crystal; space group; system; theory; remark; result
cubic Ba3Nb4O12; Im-3m, No. 229; -; DFT (PBEsol); doubtful: the k-mesh, or the interpolation on it, may be too coarse; density of states within about 0.4 eV of the Fermi level 0.170 states/eV per atom
AlTaTiW; -; (110) film, ≈12 Å thick, Al → Ga substitution at the outermost Al sites; WC; -; work function 4.57 eV
tetragonal Ga2RhSc3; P4/mmm, No. 123; -; hybrid DFT (HSE06); -; density of states within about 0.2 eV of the Fermi level 0.318 states/eV per atom
hexagonal Ir6MoV; P-6m2, No. 187; substitutional Cu on the Ir site (Cu_Ir) (site 2 of 2), 5.56% Cu doping; hybrid DFT (HSE06); -; density of states within about 0.4 eV of the Fermi level 0.395 states/eV per atom